Computed values

* BaPbTi2O6 [Imm2], neutral O vacancy (site 3 of 3), 30-atom cell: DFT-PBE average outward relaxation of the first-neighbor shell around the defect 0.088 Å, largest atomic shift in the host crystal 0.140 Å
* CdTiPAs [R3m], point defect As_P[0], under +1% of biaxial strain in the (0001) plane (on the ordered crystal's own axes), 32-atom cell: DFT-PBEsol average outward relaxation of the first-neighbor shell around the defect 0.081 Å, largest atomic shift in the host crystal 0.102 Å
* ordered In1.5Al0.5O3 [R3], point defect Al_In[0] (site 1 of 3), 40-atom cell: DFT (LDA) average outward relaxation of the first-neighbor shell around the defect -0.168 Å, largest atomic shift in the host crystal 0.219 Å
* ordered AlP0.75As0.25 [P-4m2], point defect V_As[0], under +1.5% of biaxial strain in the (001) plane, 32-atom cell: DFT-PBE average outward relaxation of the first-neighbor shell around the defect -0.182 Å, largest atomic shift in the host crystal 0.187 Å
* In6P4SbAs [Pm], point defect V_In[0] (site 1 of 6), 24-atom cell: DFT-PBEsol average outward relaxation of the first-neighbor shell around the defect -0.167 Å, largest atomic shift in the host crystal 0.245 Å
* tetrataenite (NiFe), point defect V_Ni[0], 32-atom cell: DFT-PBEsol average outward relaxation of the first-neighbor shell around the defect -0.022 Å, largest atomic shift in the host crystal 0.033 Å
* beta-Ga2O3 [C2/m], point defect V_Ga[0] (4-fold site), 30-atom cell: DFT-r2SCAN average outward relaxation of the first-neighbor shell around the defect 0.058 Å, largest atomic shift in the host crystal 0.147 Å
* HfSiSe [P4/nmm], point defect V_Si[0], 24-atom cell: DFT-PBE average outward relaxation of the first-neighbor shell around the defect -0.003 Å, largest atomic shift in the host crystal 0.058 Å
* wurtzite ZnS [P63mc], neutral Zn vacancy, 36-atom cell: DFT-PBE average outward relaxation of the first-neighbor shell around the defect -0.012 Å, largest atomic shift in the host crystal 0.071 Å
* Ge3N4 [I-43d], point defect V_Ge[0], 28-atom cell: DFT-PBE average outward relaxation of the first-neighbor shell around the defect 0.028 Å, largest atomic shift in the host crystal 0.101 Å
* ZnCdGaAl3O8 [R3m], neutral Al vacancy, 28-atom cell: DFT-r2SCAN average outward relaxation of the first-neighbor shell around the defect 0.186 Å, largest atomic shift in the host crystal 0.264 Å
* Ba2HfZrO6 [P4/mmm], point defect Hf_Zr[0], 40-atom cell: DFT-PBEsol average outward relaxation of the first-neighbor shell around the defect -0.013 Å, largest atomic shift in the host crystal 0.016 Å
* TiMoS4 [P-6m2], point defect Mo_Ti[0], 24-atom cell: PBE+D3(BJ) average outward relaxation of the first-neighbor shell around the defect -0.011 Å, largest atomic shift in the host crystal 0.020 Å
* β-Ga2Se3 [Cc], point defect V_Ga[0] (site 1 of 2), 30-atom cell: DFT-PBEsol average outward relaxation of the first-neighbor shell around the defect 0.021 Å, largest atomic shift in the host crystal 0.754 Å
* HfSnS4 [P3m1], point defect V_Sn[0], 24-atom cell: r2SCAN+D3(BJ) average outward relaxation of the first-neighbor shell around the defect -0.251 Å, largest atomic shift in the host crystal 1.284 Å
* InGaN2 [R3m], neutral N vacancy (next to 3 Ga and 1 In), 28-atom cell: DFT-PBE average outward relaxation of the first-neighbor shell around the defect 0.065 Å, largest atomic shift in the host crystal 0.325 Å
* BiF5 [I4/m], point defect V_F[0] (1-fold site), 24-atom cell: PBE+D3(BJ) average outward relaxation of the first-neighbor shell around the defect 0.409 Å, largest atomic shift in the host crystal 0.441 Å
* Mg2BiVO6 [Pnma], point defect v_V[0], 40-atom cell: DFT-PBE average outward relaxation of the first-neighbor shell around the defect -0.139 Å, largest atomic shift in the host crystal 1.362 Å
* ordered In0.5Ga0.5Se [P-3m1], point defect V_Ga[0], 32-atom cell: r2SCAN+D3(BJ) average outward relaxation of the first-neighbor shell around the defect -0.536 Å, largest atomic shift in the host crystal 1.137 Å
* Mg4SnGeSi2N8 [P1], point defect V_Si[0] (site 1 of 2), 32-atom cell: DFT-PBEsol average outward relaxation of the first-neighbor shell around the defect 0.245 Å, largest atomic shift in the host crystal 0.368 Å
* CuPt-ordered GaP0.5As0.5 [R3m], point defect As_P[0], 28-atom cell: DFT-PBE average outward relaxation of the first-neighbor shell around the defect 0.080 Å, largest atomic shift in the host crystal 0.084 Å
* FeNiP [P-62m], point defect Ni_Fe[0], 27-atom cell: DFT-PBEsol average outward relaxation of the first-neighbor shell around the defect -0.001 Å, largest atomic shift in the host crystal 0.058 Å
* AuCuO [Cmme], point defect V_O[0], 24-atom cell: DFT-PBEsol average outward relaxation of the first-neighbor shell around the defect -0.350 Å, largest atomic shift in the host crystal 0.424 Å
* Sc2AlN3 [I4/mmm], point defect V_N[0] (next to 4 Al and 2 Sc), 30-atom cell: DFT-PBE average outward relaxation of the first-neighbor shell around the defect 0.106 Å, largest atomic shift in the host crystal 0.267 Å
* Al2O3 [R-3], point defect V_Al[0] (site 1 of 3), 40-atom cell: DFT-r2SCAN average outward relaxation of the first-neighbor shell around the defect 0.134 Å, largest atomic shift in the host crystal 0.137 Å
* BiSb3Se3Te3 [Pm], point defect V_Te[0] (next to 1 Bi and 2 Sb), 40-atom cell: PBE+D3(BJ) average outward relaxation of the first-neighbor shell around the defect -0.208 Å, largest atomic shift in the host crystal 0.672 Å
* SnSi5C6 [P3m1], neutral Si vacancy (site 2 of 5), 48-atom cell: DFT-PBEsol average outward relaxation of the first-neighbor shell around the defect 0.259 Å, largest atomic shift in the host crystal 0.307 Å
* RuPd2NiGe2 [P-4m2], point defect Ru_Ni[0], 24-atom cell: DFT-PBEsol average outward relaxation of the first-neighbor shell around the defect 0.078 Å, largest atomic shift in the host crystal 0.136 Å
* β-BiI [C2/m], point defect V_I[0] (site 2 of 2), 24-atom cell: PBE+D3(BJ) average outward relaxation of the first-neighbor shell around the defect -0.326 Å, largest atomic shift in the host crystal 0.394 Å
* Sc3Al2N5 [R-3m], neutral N vacancy (site 1 of 3), 40-atom cell: DFT-PBEsol average outward relaxation of the first-neighbor shell around the defect 0.063 Å, largest atomic shift in the host crystal 0.078 Å
* TiMo2SiC4 [P3m1], point defect V_C[0] (site 6 of 8), 48-atom cell: DFT-r2SCAN average outward relaxation of the first-neighbor shell around the defect 0.074 Å, largest atomic shift in the host crystal 0.504 Å
* GaAlAsSb [R3m], neutral Sb vacancy, 28-atom cell: DFT-PBEsol average outward relaxation of the first-neighbor shell around the defect -0.352 Å, largest atomic shift in the host crystal 0.664 Å